{"compound": "InGaZnO4 quenched into the amorphous state at 3 K ps⁻¹", "system": "O atom (bonded to 1 Ga and 2 Zn; 3.36 Å from the defect) at an O vacancy (charge 0; the missing O was bonded to 1 In, 1 Ga and 1 Zn; nearest metals Ga at 1.5 Å, Zn at 1.8 Å, In at 1.8 Å, In at 3.4 Å and Zn at 3.4 Å)", "method": "HSE06 on r²SCAN geometries", "remark": "such values missed their lab check; a learned potential made the glass", "¹⁷O quadrupolar coupling constant C_Q [MHz]": 4.09}